Calculations on ordered Hf0.5Zr0.5O2 (space group P2_1/c) with HSE yield a calculated VBM–CBM gap of 5.35 eV.
Calculations on Be2Ge2P3Sb (space group C2) (lattice parameters set to Be2Ge2P3As values) with mBEEF yield a calculated VBM–CBM gap of 0.72 eV.
With DD-r2SCANH, we obtain for CsGaCdBr6 (space group P312) (lattice parameters set to CsScCdBr6 values) a calculated VBM–CBM gap of 5.25 eV.
Calculations on NBrCl (space group P-1) ((100) biaxial strain, ε = +1.6%) with rVV10 yield a calculated VBM–CBM gap of 1.43 eV.
Calculations on MnFePtGa (space group F-43m) with PBEsol+DMFT yield a calculated VBM–CBM gap of 0.00 eV.
With PBEsol0, we obtain for Ba2ZrPbO6 (space group Fm-3m) (-1% uniaxial strain along [111]) a calculated VBM–CBM gap of 4.58 eV.
Calculations on La4Sc (space group R-3m) (at 2 GPa) with HSE03 yield a calculated VBM–CBM gap of 0.00 eV.
With PBEsol+D3(BJ), we obtain for In2PBi (space group I-42d) a calculated VBM–CBM gap of 0.00 eV.
With HSE, we obtain for Sc2AlN3 (space group I4/mmm) ((001) biaxial strain, ε = -1%) a calculated VBM–CBM gap of 1.30 eV.
With HSEsol, we obtain for Hf3TaCN3 (space group Pmmm) a calculated VBM–CBM gap of 0.00 eV.
With HSE, we obtain for BeZn4S3Te2 (space group R3m) (-2% biaxial strain in the (10-10) plane) a calculated VBM–CBM gap of 1.34 eV.
With HSE, we obtain for chalcopyrite CdSiAs2 ((100) biaxial strain, ε = +1%) a calculated VBM–CBM gap of 1.36 eV. Experiment gives CdSiAs2 (chalcopyrite, I-42d) a band gap of 1.52 eV (300 K, direct, undoped).
Calculations on Al5P2AsSb2 (space group R3m) with LDA+SOC (remark: doubtful: the gap is so narrow that the bands may be crossed or inverted) yield a calculated VBM–CBM gap of 0.12 eV.
With HSE, we obtain for ZnLaPtAu (space group R3m) a calculated VBM–CBM gap of 0.00 eV.
With HSEsol, we obtain for Sc2ZrTiCu8 (space group I4/mmm) (lattice parameters set to Sc2ZrTiAg8 values) a calculated VBM–CBM gap of 0.00 eV.
With SCAN+rVV10, we obtain for orthorhombic CrB (sheared by +1.2% between the [100] and [010] axes) a calculated VBM–CBM gap of 0.00 eV. Experimentally, unstrained CrB (orthorhombic, Bf type, Cmcm) has a band gap of 0 eV (metallic, no gap).